Q: What does PBEsol ΔSCF on r²SCAN geometries give for a Ta atom (bonded to 5 N at 1.98 to 2.40 Å and 1 O at 2.23 Å; 2.0 Å from the defect's centre; in the electrode's outer plane) at an O vacancy (2.0 Å into the amorphous HfO2 from the electrode's outer plane) in a stack of amorphous HfO2 between TaN(001) electrodes with 4.8 more O per nm² (remark: atoms' shifts narrowly missed their lab check; one small model of the interface; the stack has a lower, rebuilt form; includes a wider rearrangement of the stack; atoms move off their sites; a lower structure may be missing)?
A: The Ta 4f core-level shift relative to the same atom in the defect-free structure is 0.00 eV, the Ta 4f binding-energy shift excluding final-state screening, vs. the same atom with no defect is -0.03 eV and the final-state relaxation contribution to the Ta 4f BE shift vs. the same atom with no defect is 0.03 eV.